A neutral Te atom on Si's site in clean Si(001)-2x1 with its in-plane lattice constant changed by +3.0% (2.51 nm² surface cell) was studied in RPBE//r²SCAN+rVV10 (remark: r2SCAN+rVV10 missed its lab check; its electronic state is in doubt), where its E_seg(9→3), inter-row site, negative = favourable equals -0.79 eV, its energy of the atom in the fourth layer between the dimer rows relative to the ninth layer equals -0.68 eV and its energy change on moving the atom from the ninth to the sixth layer equals -0.39 eV.